First-principles data

According to r2SCAN, Hf4TaNb3N4 (I4mm) has a computed energy gap of 0.00 eV. At the PET-MAD-S 1.6 (machine-learned potential) level, the Ir<sub>Ta</sub><sup>0</sup> defect in Ta<sub>2</sub>Ir<sub>2</sub>Au intermetallic (P4/mbm) (30-atom supercell, referenced to the pure elements) shows an E<sub>f</sub> of 1.03 eV.